Crystal & Functional & d(Nb-N) for the reacting bond of reactant 1 [Å] & Mayer bond order (MBO) of the reactive Nb–N bond in the first reactant & Nb Hirshfeld charge (first reactant) [e] & Reacting H-O bond distance in reactant 2 [Å] & MBO of the reacting H–O bond in reactant 2 \\
\hline
gas-phase protolysis Nb((CH3)3CN)(N(CH3)2)3 + H2O2 → Nb((CH3)3CN)(N(CH3)2)2(OOH) + HN(CH3)2 & ωB97X-D3(BJ) & 2.00 & 0.85 & 0.78 & 0.97 & 0.98 \\